LaScW2Fe2 (Pmna), 2 + 2 superlattice | PBEsol | calculated density: 10.96 g cm⁻³ | ⟨dNN⟩: 2.652 Å | lattice constant a: 5.454 Å | lattice parameter b: 10.58 Å | cell length c: 6.969 Å | average distance d_avg from Sc to the 16 nearest atoms: 3.056 Å
Cu4TiGeSe3S3 (Cm), 2 + 2 superlattice | r2SCAN | calculated density: 4.913 g cm⁻³ | ⟨dNN⟩: 2.311 Å | lattice constant a: 6.665 Å | lattice parameter b: 11.34 Å | cell length c: 12.91 Å | β (conventional cell): 101.1 degrees
BaSrLa2N2O2 (R3m), 2 + 2 superlattice | HSE06 | calculated density: 6.193 g cm⁻³ | ⟨dNN⟩: 2.572 Å | lattice constant a: 3.749 Å | cell length c: 74.38 Å | average distance d_avg from Ba to the 6 nearest atoms: 2.817 Å | average distance d_avg from Sr to the 6 nearest atoms: 2.700 Å
RhAuCd2In2 (P4mm), 1 + 1 superlattice | r2SCAN | calculated density: 9.423 g cm⁻³ | ⟨dNN⟩: 2.740 Å | lattice constant a: 4.494 Å | cell length c: 6.583 Å | average distance d_avg from In to the 10 nearest atoms: 3.031 Å | average distance d_avg from Cd to the 10 nearest atoms: 3.057 Å
Mg4PdPtCu6 (R-3m), 1 + 1 superlattice | r2SCAN | calculated density: 7.355 g cm⁻³ | ⟨dNN⟩: 2.593 Å | lattice constant a: 4.857 Å | cell length c: 25.86 Å | average distance d_avg from Pd to the 12 nearest atoms: 2.713 Å | average distance d_avg from Pt to the 12 nearest atoms: 2.711 Å
LiCuSiS3 (P1), 1 + 1 superlattice | PBEsol | calculated density: 2.999 g cm⁻³ | ⟨dNN⟩: 2.186 Å | lattice constant a: 6.278 Å | lattice parameter b: 6.364 Å | cell length c: 6.485 Å | average distance d_avg from Cu to the 4 nearest atoms: 2.303 Å
HfTiAs (I4/mmm), 1 + 1 superlattice | r2SCAN | calculated density: 9.335 g cm⁻³ | ⟨dNN⟩: 2.626 Å | lattice constant a: 3.866 Å | cell length c: 14.34 Å | average distance d_avg from Ti to the 5 nearest atoms: 2.732 Å | average distance d_avg from Hf to the 5 nearest atoms: 2.753 Å
In2GaAlAs4 (Cm) | r2SCAN | calculated density: 5.080 g cm⁻³ | ⟨dNN⟩: 2.500 Å | lattice constant a: 13.85 Å | lattice parameter b: 4.166 Å | cell length c: 7.207 Å | β (conventional cell): 100.0 degrees
Nb5RuSi2 (P-4m2) | r2SCAN | calculated density: 8.138 g cm⁻³ | ⟨dNN⟩: 2.579 Å | lattice constant a: 5.030 Å | cell length c: 5.014 Å | average distance d_avg from Si to the 12 nearest atoms: 2.809 Å
Ti2SeS (P-6m2), 1 + 1 superlattice | r2SCAN | calculated density: 5.373 g cm⁻³ | ⟨dNN⟩: 2.516 Å | lattice constant a: 3.341 Å | cell length c: 6.610 Å | average distance d_avg from Se to the 6 nearest atoms: 2.590 Å | average distance d_avg from S to the 6 nearest atoms: 2.491 Å
Hf2CuPd (P4mm), 1 + 1 superlattice | r2SCAN | calculated density: 12.59 g cm⁻³ | ⟨dNN⟩: 2.749 Å | lattice constant a: 3.322 Å | cell length c: 6.297 Å | average distance d_avg from Pd to the 14 nearest atoms: 2.975 Å | average distance d_avg from Cu to the 14 nearest atoms: 2.965 Å
Ag2ScInS4 (P2221), 2 + 2 superlattice | HSE06 | calculated density: 4.247 g cm⁻³ | ⟨dNN⟩: 2.486 Å | lattice constant a: 5.877 Å | lattice parameter b: 11.46 Å | cell length c: 5.851 Å | average distance d_avg from In to the 4 nearest atoms: 2.471 Å